Within DFT (r2SCAN), the (110) facet of HoCoGe2 (Cmcm) (Ho termination above Ge) is found to have an average surface stress (f_xx + f_yy)/2 (positive in tension) of 2.0 N/m. The (10-11) facet of YPt2B (P6_222) (a half-occupied layer of Y termination above YPt) was studied in DFT (r2SCAN), where its average surface stress (f_xx + f_yy)/2 (positive in tension) equals 1.5 N/m. Within DFT (r2SCAN), the (111) facet of CsCl-type ZrIr (a half-occupied layer of Zr termination above Ir) is found to have an average surface stress (f_xx + f_yy)/2 (positive in tension) of 2.2 N/m. The (001) facet of EuCu2Sn2 (C2/m) (Sn termination above Cu) was studied in DFT (r2SCAN), where its average surface stress (f_xx + f_yy)/2 (positive in tension) equals -0.4 N/m. Within DFT (r2SCAN), the (10-12) facet of CrB2 (P6_3/mmc) (Cr termination above B) is found to have an average surface stress (f_xx + f_yy)/2 (positive in tension) of -0.7 N/m. Within DFT (r2SCAN), the (10-10) facet of Ta5N6 (P6_3/mcm) (a half-occupied layer of TaN2 termination above Ta2N2) is found to have an average surface stress (f_xx + f_yy)/2 (positive in tension) of 1.0 N/m. The (10-11) facet of PrNi4B (P6/mmm) (a half-occupied layer of Pr termination above Ni) was studied in DFT (r2SCAN), where its average surface stress (f_xx + f_yy)/2 (positive in tension) equals 1.9 N/m. The (10-1) surface of Gd3MnI3 (P21/m) (ending in I over I and Gd) was studied in r²SCAN+rVV10, where its average surface stress (f_xx + f_yy)/2 (positive in tension) equals 0.0 N/m. Within DFT (r2SCAN), the (111) facet of Heusler Ru2FeSi (a half-occupied layer of Si termination above Ru) is found to have an average surface stress (f_xx + f_yy)/2 (positive in tension) of 1.7 N/m. Within DFT (r2SCAN), the (100) facet of Pb(OH)Cl (Pnma) (PbH termination above O) is found to have an average surface stress (f_xx + f_yy)/2 (positive in tension) of 0.0 N/m. Within DFT (r2SCAN), the (10-11) facet of hcp Zn (P6_3/mmc) (Zn termination above Zn) is found to have an average surface stress (f_xx + f_yy)/2 (positive in tension) of 2.3 N/m. The (10-10) facet of NdGa2 (P6/mmm) (Ga termination above Nd) was studied in DFT (r2SCAN), where its average surface stress (f_xx + f_yy)/2 (positive in tension) equals 2.2 N/m. Within DFT (r2SCAN), the (010) facet of TbGa (Cmcm) (Tb termination above Ga) is found to have an average surface stress (f_xx + f_yy)/2 (positive in tension) of 1.0 N/m. The (101) facet of MgMnGe (P4/nmm) (Mg termination above Mn) was studied in DFT (r2SCAN), where its average surface stress (f_xx + f_yy)/2 (positive in tension) equals -0.5 N/m. Within DFT (r2SCAN), the (112) facet of DyPt2Ge2 (P4/nmm) (PtGe termination above Dy2Pt2Ge2) is found to have an average surface stress (f_xx + f_yy)/2 (positive in tension) of 1.9 N/m. The (100) facet of DyCu4Au (F-43m) (a half-occupied layer of Au termination above 2 Cu) was studied in DFT (r2SCAN), where its average surface stress (f_xx + f_yy)/2 (positive in tension) equals 0.8 N/m. Within DFT (r2SCAN), the (111) facet of L12 ZrAl3 (ZrAl3 termination above ZrAl3) is found to have an average surface stress (f_xx + f_yy)/2 (positive in tension) of 2.5 N/m. The (100) facet of V2P (Pnma) (a half-occupied layer of P termination above V) was studied in DFT (r2SCAN), where its average surface stress (f_xx + f_yy)/2 (positive in tension) equals 3.5 N/m. The (111) facet of B2 HfRu (a half-occupied layer of Ru termination above Hf) was studied in DFT (r2SCAN), where its average surface stress (f_xx + f_yy)/2 (positive in tension) equals 2.6 N/m. The (110) surface of GdAg2In (Fm-3m) (ending in GdAg2In over GdAg2In) was studied in DFT (r2SCAN), where its average surface stress (f_xx + f_yy)/2 (positive in tension) equals 1.4 N/m. The (013) facet of BaSr2FeO5 (Immm) (a half-occupied layer of FeO termination above O) was studied in DFT (r2SCAN), where its average surface stress (f_xx + f_yy)/2 (positive in tension) equals -0.8 N/m. The (111) facet of V6GaSi (Pm-3) (a half-occupied layer of Si termination above 3 V) was studied in DFT (r2SCAN), where its average surface stress (f_xx + f_yy)/2 (positive in tension) equals 0.5 N/m. Within DFT (r2SCAN), the (0001) facet of VB3 (R-3m) (B termination above B and V) is found to have an average surface stress (f_xx + f_yy)/2 (positive in tension) of 0.5 N/m. The (010) facet of Hf3BN2 (Immm) (Hf3BN2 termination above Hf3BN2) was studied in DFT (r2SCAN), where its average surface stress (f_xx + f_yy)/2 (positive in tension) equals 3.2 N/m. The (101) surface of Ho2SbO2 (I4/mmm) (ending in half a plane of Sb over O) was studied in DFT (r2SCAN), where its average surface stress (f_xx + f_yy)/2 (positive in tension) equals 0.8 N/m. The (40-1) facet of Nb2PdS6 (C2/m) (S termination above S, Nb, S and Pd) was studied in r²SCAN+rVV10, where its average surface stress (f_xx + f_yy)/2 (positive in tension) equals 0.5 N/m. The (110) facet of Sc3Si (P4_2/n) (Sc termination above Sc and Si) was studied in DFT (r2SCAN), where its average surface stress (f_xx + f_yy)/2 (positive in tension) equals 0.8 N/m. Within DFT (r2SCAN), the (104) facet of ordered Ta0.25Nb0.75Ru (P4/mmm) (2 Ru termination above TaNb3) is found to have an average surface stress (f_xx + f_yy)/2 (positive in tension) of 3.6 N/m. Within DFT (r2SCAN), the (110) facet of Mo3Ir (Pm-3n) (a half-occupied layer of Mo termination above Mo and Ir) is found to have an average surface stress (f_xx + f_yy)/2 (positive in tension) of 1.2 N/m. The (112) facet of Sc3NiC4 (Immm) (C termination above Sc) was studied in DFT (r2SCAN), where its average surface stress (f_xx + f_yy)/2 (positive in tension) equals 0.8 N/m. The (001) surface of Cu2ZrF8 (I222) (ending in 2 F over Cu and 2 F) was studied in DFT (r2SCAN), where its average surface stress (f_xx + f_yy)/2 (positive in tension) equals 0.0 N/m. The (10-10) facet of TiPo (P6_3/mmc) (Po termination above 2 Ti) was studied in DFT (r2SCAN), where its average surface stress (f_xx + f_yy)/2 (positive in tension) equals 0.3 N/m.